DFT results

Formula  Symmetry  System  experiment  Theory  Remark  Result
scheelite-type barium molybdate  I4$_{1}$/a  -  optical gap = 4.5 eV (scheelite, powder, ball-milled 5 h at 500 rpm, crystallite size 24 nm, UV-Vis absorption)  SCAN  -  calculated band gap 4.4 eV
rhombohedral Ti$_{3}$Si$_{4}$C$_{7}$  R3m  -  -  PET-OMat-S (machine-learned potential)  -  G$_{VRH}$ 74.77 GPa; VRH-averaged elastic modulus E 196.8 GPa; elastic constant C$_{11}$ 339.8 GPa; elastic constant C$_{12}$ 103.3 GPa; elastic constant C$_{13}$ 84.05 GPa; elastic constant C$_{33}$ 378.6 GPa
CuPt-ordered InAlP2  R3m  -3% biaxial strain in the (0001) plane  -  DFT-PBEsol  without LO-TO splitting  top zone-centre optical mode 428 cm⁻¹
MnGaAl2  I4/mmm  -  -  PET-OMat-S (machine-learned potential)  without LO-TO splitting  top zone-centre optical mode 378 cm⁻¹
trigonal MgCd$_{3}$Zn$_{2}$S$_{6}$  P3m1  -  -  DFT-r2SCAN  -  volume per atom 23 A^3/atom
trigonal TiNbGeC  P$\bar{3}$m1  -  -  DFT-PBEsol  -  compression modulus 185 GPa
CaCdOSe  P63mc  -  -  DFT-PBEsol  -  m$_{e}$* 0.18 mₑ
L12 CrPd$_{3}$  -  ε = -1.5% along [001], all other strain components zero  -  r²SCAN+rVV10  -  DOS near E$_{F}$ (about ±0.4 eV) 1.075 states/eV per atom; maximum site-projected spin moment 3.502 μB; strain energy 2.287 meV per atom; axial stress under uniaxial loading (tensile positive) -3.558 GPa
CaAuAs  P63mc  -  -  DFT-PBEsol  -  compression modulus 64 GPa
tetragonal SrCo$_{2}$Si$_{2}$  I4/mmm  lattice fixed to that of SrCo$_{2}$Ge$_{2}$  -  SevenNet-l3i5 (machine-learned potential)  without LO-TO splitting  top zone-centre optical mode 348 cm⁻¹
rhombohedral In$_{3}$BAsSb$_{3}$  R3m  -  -  PET-OMat-S (machine-learned potential)  -  volume per atom 30 A^3/atom
monoclinic CuAg$_{3}$In  Cm  -  -  DFT-r2SCAN  -  Ag–neighbour distance averaged over the 12 closest atoms 2.892 Å; Cu–neighbour distance averaged over the 12 closest atoms 2.875 Å
ZrNiAgAl  P-3m1  -  -  DFT-r2SCAN  -  volume per atom 17 A^3/atom
orthorhombic KNa$_{2}$As  Pmmn  -  -  HSE03  -  m$_{e}$* 0.10 mₑ
tetragonal HfRh$_{2}$Co  P4/mmm  -  -  SCAN  -  net magnetic moment μ 0.6 μ_B/atom
cubic zirconia  Fm$\bar{3}$m  -  -  DFT-HSE06  -  maximum phonon frequency at Γ (simulation cell) 703.3 cm⁻¹
zinc-blende cadmium telluride  -  at 2 GPa  CdTe (cubic, F-43m) at ambient pressure: band gap = 1.44 eV (direct)  DFT-PBEsol  -  calculated band gap 0.8 eV
trigonal Al$_{6}$As$_{5}$Sb  P3m1  -  -  DFT-PBEsol  -  ΔE$_{f}$ -0.4 eV/atom
hexagonal CaPt$_{3}$B  P$\bar{6}$m2  -  -  MACE-MPA-0 (machine-learned potential)  -  elastic constant C$_{44}$ 21.88 GPa; ν$_{H}$ 0.355
MgCdZn2  I-4m2  -  -  DFT-PBEsol  -  Θ$_{D}$ (elastic) 169.7 K
rhombohedral Bi$_{4}$Se$_{2}$S  R$\bar{3}$m  at 1.5 GPa  -  r²SCAN+D3(BJ)  without LO-TO splitting  top zone-centre optical mode 221 cm⁻¹
orthorhombic MgScInGa  Pmmm  -  -  DFT-HSE06  -  calculated band gap 0.0 eV
tetragonal RhSn$_{2}$  I4/mcm  (001)-plane biaxial strain: -1%  -  DFT-PBEsol  without LO-TO splitting  top zone-centre optical mode 233 cm⁻¹
tetragonal Ni$_{2}$InSn  P4/mmm  -  -  DFT (LDA)  -  DOS near E$_{F}$ (about ±0.4 eV) 0.348 states/eV per atom